Calculated properties

DFT-PBE gives BaAg2O4 [#88] a net moment of 0.00 μB/atom. DFT (r2SCAN) predicts that La2CuRuO6 [P21/c] has a net moment of 0.00 μB/atom. DFT (r2SCAN) predicts that NiMoAs [#189] has a net moment of 0.00 μB/atom. DFT (r2SCAN) gives Be4NiFe2Si2 [#70] a net moment of 0.00 μB/atom.